Q: What does DFT (r2SCAN) give for Ge6Ir7Y4 (No. 229)?
A: The net spin moment is 0.00 μB/atom.

Task: estimate the DFT (r2SCAN) result for LaPb2SSe4SnTl (No. 186).
Answer: net spin moment 0.00 μB/atom

Q: What does AMSET without the carriers' screening of phonons (r2SCAN's bands fitted to HSE06's, with spin-orbit coupling) give for BBa3N3 (No. 19) (temperature: 900, bands: hse06, carriers: electrons, doping: 19)?
A: The Seebeck coefficient calculated with AMSET at 900 K and an electron concentration of 10¹⁹ cm⁻³ is -315 μV K⁻¹, the AMSET power factor at 900 K and optimal electron doping is 1.9 μW/(cm K²), the n-type PF_max at 900 K (AMSET, best axis) is 2.2 μW/(cm K²), the ratio of the maximum n-type power factor along the best axis to the worst-axis power factor at the same carrier concentration (AMSET, 900 K) is 1.4 and the ZT at optimal n-type doping (T = 900 K, assumed κL) is 0.15.

Q: What does DFT (r2SCAN) give for a (110) slab of GaNbO6Sr2 (No. 225)?
A: The specific surface energy is 1.41 J m⁻².

Task: estimate the DFT (r2SCAN) result for AlB4Hf (No. 191).
Answer: average volume per atom 9.2 Å^3/atom

Q: What does a thermal average over PBEsol's bands (fitted to HSE06's, with spin-orbit coupling) give for cadmium silicon diphosphide chalcopyrite (carriers: holes)?
A: The m*h,cond (HSE06 bands) is 0.463 m0.

Q: What does Boltzmann transport at a constant relaxation time (r2SCAN's bands fitted to HSE06's, with spin-orbit coupling) give for AlLiS4Zn2 (No. 82) (temperature: 600, bands: hse06, doping: 21)?
A: The power factor S²σ at optimal electron doping at 600 K for a relaxation time of 10 fs is 6.7 μW/(cm K²), the doping-optimised n-type power factor along the most favourable axis at 600 K for a 10 fs scattering time is 6.9 μW/(cm K²), the n-type power factor anisotropy at 600 K (best-axis peak over worst-axis value at the same doping) is 1.0, the S (p-type, 10²¹ cm⁻³, 600 K, constant τ) is 162 μV K⁻¹, the conductivity mass for p-type doping of 10²¹ cm⁻³ at 600 K is 1.25 m0 and the hole complexity factor at 600 K and p = 10²¹ cm⁻³ is 4.5.

Task: estimate the r2SCAN, with independent particles result for Sb4Sc5Se (No. 87).
Answer: 365 nm k value of the film 2.21 and n_film(365 nm) 2.73

Task: estimate the r2SCAN+rVV10 result for Al2As3GaSi2 (No. 186).
Answer: average volume per atom 22.0 Å^3/atom

Task: estimate the r2SCAN with the coupling to phonons result for NTc3 (No. 164) (spin-orbit: if heavy).
Answer: γ (r2SCAN, with SOC correction if any) 9.29 mJ/(mol K²)

Q: What does DFT (r2SCAN) give for CsScSe2 (R-3m)?
A: The ρ_calc is 4.76 g/cm³, the ΔE vs. competing phases is -9 meV atom⁻¹ and the cohesive energy (E_coh) is 4.28 eV per atom.

Task: estimate the HSEsol result for Sc2S3 (Cmc21).
Answer: formation energy -2.17 eV per atom
In the lab, Sc2S3 (Fddd) shows a formation enthalpy of -1171.5 kJ/mol (298 K).